## bare W(110), reaction [C4H7O]* + MoO2Cl2 → Cl* + [C4H7O]MoO2Cl* at a full inhibitor layer of butanal (bound by butanal → C4H7O* + ½ H2; 4.0 per nm²), 1.48 nm² cell
optB88-vdW//r²SCAN+rVV10 results
remark: not checked against measurements
final-state energy with products adsorbed, relative to reactants at infinite separation: -1.07 eV